Calculated properties

Crystal; Case; Method; Remark; Result
Si(110) covered with hydrogen except at the reacting site; band of the scissor of AsH2 bonded to Ge (one mode per cell) at the reacting site after the step AsH3(g) → AsH2* + H* (at two bonded surface atoms (bare Ge and bare Ge)), 1.3 nm² per periodic cell; r²SCAN+rVV10; the product may have lower forms; "harmonic wavenumber 978 cm-1; harmonic wavenumber with D in place of H 696 cm-1"
the reaction Al(CH3)3* → Al(CH3)2* + CH3* on Al/Sc-terminated Al3Sc(111) precovered with 8.6 Cl per nm²; 1.16 nm² cell; harmonic transition-state theory on optB88-vdW//rev-vdW-DF2; "the same calculation in rev-vdW-DF2 missed its lab check on clean surfaces' barriers; the layer rearranges into a higher form than its reference, and a lower one may exist"; log10 of the backward rate constant in s⁻¹ (300 °C, per site at unit coverages) -2.2